Simulation summary

| crystal | system | theory | remark | result |
|---|---|---|---|---|
| intermediate state in Ga-N bond cleavage by HCl(aq) in GaN modeled as the cluster Ga(OH)2(H2O)-NH2 | 3 further explicit waters, etchant at 1 mol/L, its parts already together, a path on which the metal first binds the new group; at this point: with the bond whole and a new group other than water on the metal | B3LYP-D4/C-PCM | - | length of the Ga–N bond to the leaving group 1.984 Å; Ga–Cl bond distance (new bond) 2.218 Å; ∠(new bond, bond to LG) 109 ° |
| intermediate in the aqueous cleavage of the Ga-N bond of [Ga(OH)3-NH2]⁻ (a cluster model of GaN in an alkali) by F⁻ | 3 further explicit waters, etchant at 1 mol/L, a path on which the metal first binds the new group; at this point: with the bond whole and a new group other than water on the metal | B3LYP-D4/C-PCM | continuum solvation is poor at so high a charge | length of the Ga–N bond to the leaving group 2.125 Å; Ga–F bond distance (new bond) 1.956 Å; ∠(new bond, bond to LG) 176 ° |
| first intermediate of Ga–N bond scission in Ga(OH)2(H2O)-NHGa(OH)2(H2O) (GaN cluster model) by aqueous HF2⁻ | 3 further explicit waters, etchant at 1 mol/L, a path on which the metal first binds the new group; at this point: with the bond whole and a new group other than water on the metal | B3LYP-D4/C-PCM | - | length of the Ga–N bond to the leaving group 1.961 Å; Ga–F bond distance (new bond) 1.846 Å; ∠(new bond, bond to LG) 107 ° |
| gaseous Ga(NMe2)2 | name: bis(dimethylamido)gallium | ωB97X-D3(BJ) | - | Ga–N interatomic distance (central atom to ligand) 1.851 Å; θ(N–Ga–N) 116 ° |